Calculated properties

Task: estimate the HSE06-D3(BJ)//r2SCAN+rVV10 result for aniline adsorbed on Si(100)-(2×1), with one H on each dimer atom (1.18 nm² cell) (remark: not checked against measurements).
Answer: molecular E_ads, negative for exothermic adsorption -0.48 eV

Q: What does r2SCAN+rVV10 give for MoO2Cl2 adsorbed on a full inhibitor layer of (dimethylamino)trimethylsilane (bound by SiMe3(NMe2) + H* → SiC3H9* + C2H7N; 3.0 per nm²), less one molecule per cell, on hydroxylated ZrO2(-111) in the monoclinic phase, with 4.5 bridging OH/nm² (1.33 nm² cell) (remark: not checked against measurements; includes a rearrangement of the surface)?
A: The molecular E_ads, negative for exothermic adsorption is -1.94 eV.

Q: What does HSE06-D3(BJ)//r2SCAN+rVV10 give for H2O adsorbed on a full inhibitor layer of ethanethiol (bound by EtSH + OH* → C2H5S* + H2O; 3.3 per nm²) on amorphous HfO2 surface with an OH density of 6.7 nm⁻² (1.19 nm² cell) (remark: r2SCAN+rVV10 missed its lab check on layers' densities and losses; one patch of a glass that a learned potential made; the reference surface relaxed to a lower form)?
A: The molecular E_ads, negative for exothermic adsorption is -0.65 eV.

Q: What does rev-vdW-DF2//r2SCAN+rVV10 give for MoCl5 adsorbed on a full inhibitor layer of 1-hexyne (bound by BuCCH → C6H9* + ½ H2; 5.9 per nm²), less one molecule per cell, on bare Mo(110) surface (1.54 nm² cell) (remark: not checked against measurements; it binds more strongly between the inhibitors; the adsorbed precursor is ionized, so this holds only at about one per cell)?
A: The molecular E_ads, negative for exothermic adsorption is -1.06 eV.

Task: estimate the r2SCAN+rVV10 result for WF6 adsorbed on a full inhibitor layer of acetic acid (bound by AcOH + NH2* → C2H3O2* + NH3; 4.3 per nm²) on a-Si3N4 with an areal density of 4.3 per nm² for NH2 and 4.3 per nm² for NH (1.16 nm² cell) (remark: not checked against measurements; one patch of a glass that a learned potential made; the slab has a lower form).
Answer: molecular E_ads, negative for exothermic adsorption -0.50 eV

Task: estimate the optB88-vdW//r2SCAN+rVV10 result for benzenethiol adsorbed on bare Cu(111) surface (0.88 nm² cell) (remark: not checked against measurements).
Answer: molecular E_ads, negative for exothermic adsorption -0.97 eV

Task: estimate the optB88-vdW//r2SCAN+rVV10 result for RuO4 adsorbed on a full inhibitor layer of CF3COOH (bound by CF3COOH + OH* → C2O2F3* + H2O; 3.4 per nm²) on amorphous SiO2 surface with an OH density of 4.1 nm⁻² (1.45 nm² cell) (remark: not checked against measurements; one patch of a glass that a learned potential made; the slab has a lower form).
Answer: molecular E_ads, negative for exothermic adsorption -0.49 eV

Q: What does optB88-vdW//r2SCAN+rVV10 give for (2,4-dimethylpentadienyl)(ethylcyclopentadienyl)ruthenium adsorbed on a full inhibitor layer of 3-hexyne (bound by hexyne → C6H9* + ½ H2; 2.8 per nm²) on bare TiN(100) (1.78 nm² cell) (remark: not checked against measurements)?
A: The molecular E_ads, negative for exothermic adsorption is -1.05 eV.

Q: What does optB88-vdW//r2SCAN+rVV10 give for dicarbonyl(cyclopentadienyl)cobalt adsorbed on a full inhibitor layer of (dimethylamino)trimethylsilane (bound by SiMe3(NMe2) → SiC5H14N* + ½ H2; 1.9 per nm²) on bare Ru(0001) surface (1.57 nm² cell) (remark: not checked against measurements; it binds more strongly between the inhibitors)?
A: The molecular E_ads, negative for exothermic adsorption is -0.50 eV.

Task: estimate the rev-vdW-DF2//r2SCAN+rVV10 result for MoCl5 adsorbed on amorphous TiO2 surface with an OH density of 4.1 nm⁻² (1.46 nm² cell) (remark: not checked against measurements; includes a surface proton's move; one patch of a glass that a learned potential made).
Answer: molecular E_ads, negative for exothermic adsorption -1.21 eV

Q: What does HSE06-D3(BJ)//r2SCAN+rVV10 give for RuO4 adsorbed on amorphous Al2O3 with 7.2 × 10¹⁴ F atoms/cm² (1.11 nm² cell) (remark: not checked against measurements; one patch of a glass that a learned potential made; the slab has a lower form)?
A: The molecular E_ads, negative for exothermic adsorption is -0.91 eV.

Task: estimate the rev-vdW-DF2//r2SCAN+rVV10 result for Mo(C6H6)2 adsorbed on a full inhibitor layer of bis(dimethylamino)dimethylsilane (bound by SiMe2(NMe2)2 → SiC4H12N* + C2H6N*; 1.3 per nm²) on bare W(110) (1.48 nm² cell) (remark: not checked against measurements; a structure isn't fully relaxed).
Answer: molecular E_ads, negative for exothermic adsorption -0.50 eV

Task: estimate the HSE06-D3(BJ)//r2SCAN+rVV10 result for H2 adsorbed on Cu2O(100) with 5.6 bridging OH per nm² (a model of copper's native oxide), carrying the product of RuCp2 → C10H9Ru* + H* (by C-H scission, and then H2O leaves to the gas, taking the surface's OH with it) (1.43 nm² cell) (remark: not checked against measurements; the precursor's own reaction is doubtful).
Answer: molecular E_ads, negative for exothermic adsorption -0.13 eV

Q: What does r2SCAN+rVV10 give for bis(ethylcyclopentadienyl)ruthenium adsorbed on a full inhibitor layer of acetic acid (bound by AcOH → C2H3O2* + ½ H2; 6.8 per nm²) on bare Co(0001) surface (1.47 nm² cell) (remark: not checked against measurements)?
A: The molecular E_ads, negative for exothermic adsorption is -0.50 eV.

Task: estimate the ωB97M-V//r2SCAN+rVV10 result for GeH4 adsorbed on chlorine-passivated Si0.5Ge0.5(100)-(2×1) surface with a single Cl on every dimer atom (1.22 nm² cell) (remark: not checked against measurements; one random arrangement of the alloy).
Answer: molecular E_ads, negative for exothermic adsorption -0.16 eV

Q: What does RPBE//r2SCAN+rVV10 give for butylphosphonic acid adsorbed on bare Pt(111) surface (1.07 nm² cell) (remark: not checked against measurements; its electronic state is in doubt)?
A: The molecular E_ads, negative for exothermic adsorption is 0.30 eV.